DFT results

formula & space group & system & method & remark & calculated band gap [eV] \\
\hline
NaYO2 & I41/amd & - & QSGW & - & 7.7 \\
Ca2NiN2 & #139 & +1.2% shear, axes [001] and [110] & GGA-PBEsol & doubtful: it relaxed to a cell whose proportions differ from the given one's by over 8% & 0.1 \\